TPSS gives a neutral sulfur self-interstitial in 2H-CrS2 (P63/mmc, #194) (24-site supercell, μ_Cr at the Cr-rich limit) (remark: doubtful: it includes the strain energy of another functional's geometry) an E_f of 3.0 eV.

DFT (r2SCAN) gives neutral antisite indium on the phosphorus sublattice (site 4 of 4) in In7P4As2Sb (Cm, #8) (relative to the pure elements, supercell of 42 atoms) an E_f of 2.2 eV.

hybrid DFT (HSE06) gives neutral antisite silicon on the iron sublattice in iron cobalt silicide (Fe2Co5Si) (Pbam, #55) (relative to the pure elements, supercell of 32 atoms) (remark: doubtful: it includes the strain energy of another functional's geometry) an E_f of -0.2 eV.

DFT (r2SCAN) gives a neutral vacant copper site in Cu2AsO4 (I41/amd, #141) (relative to the pure elements, supercell of 28 atoms) an E_f of -0.1 eV.

AM05 predicts that neutral antisite indium on the gallium sublattice (site 1 of 2) in In3Ga2P4As (Cm, #8) (relative to the pure elements, supercell of 30 atoms) (remark: doubtful: it includes the strain energy of another functional's geometry) has an E_f of 0.3 eV.

DFT (r2SCAN) gives a neutral Kr interstitial in K7TaAs4 (Pmn21) (24-atom cell, from the pure elements) an E_f of 1.2 eV.

DFT (LDA) predicts that a neutral interstitial carbon atom in titanium zinc nitride (Ti4ZnN2) (Cmcm, #63) (relative to the pure elements, supercell of 42 atoms) (remark: doubtful: it includes the strain energy of another functional's geometry) has an E_f of 0.9 eV.

DFT (r2SCAN) predicts that a neutral vacant carbon site (next to 6 Hf) in Hf2Zr2C3O (R-3m, #166) (relative to the pure elements, supercell of 32 atoms) has an E_f of 1.7 eV.

PET-OMAD-S (machine-learned potential) predicts that neutral antisite gallium on the aluminum sublattice (site 2 of 2) in GaAl2B3N6 (Pm, #6) (relative to the pure elements, supercell of 24 atoms) has an E_f of 1.7 eV.

DFT (r2SCAN) predicts that a neutral Si vacancy in Ge11Si (R3) (48-atom cell, Si-rich) (remark: doubtful) has an E_f of 2.6 eV.

AM05 predicts that neutral antisite platinum on the aluminum sublattice (8-fold site) in RuPtNi2Al2 intermetallic (P4mm, #99) (relative to the pure elements, supercell of 24 atoms) (remark: doubtful: it includes the strain energy of another functional's geometry) has an E_f of 0.9 eV.

hybrid DFT (HSE06) gives a neutral Ga-on-Pt antisite (site 2 of 3) in La2ScPt4Ga3 (P-4m2) (30-atom cell, from the pure elements) (remark: doubtful: it includes the strain energy of another functional's geometry) an E_f of 1.1 eV.

optB88-vdW predicts that neutral antisite copper on the scandium sublattice in ScCu4Al intermetallic (F-43m, #216) (relative to the pure elements, supercell of 24 atoms) (remark: doubtful: it includes the strain energy of another functional's geometry) has an E_f of 1.8 eV.

DFT (r2SCAN) gives neutral antisite zinc on the platinum sublattice (4-fold site) in Ba2Pt3PdZn4 intermetallic (P-4m2, #115) (relative to the pure elements, supercell of 30 atoms) an E_f of 1.4 eV.

DFT (PBEsol) predicts that a neutral vacant iridium site in MgTiIrRh intermetallic (F-43m, #216) (relative to the pure elements, supercell of 32 atoms) has an E_f of 2.7 eV.

DFT (PBEsol) gives a neutral vacant scandium site in calcium scandium antimonide (CaScSb) (I4/mmm, #139) (relative to the pure elements, supercell of 30 atoms) an E_f of 0.8 eV.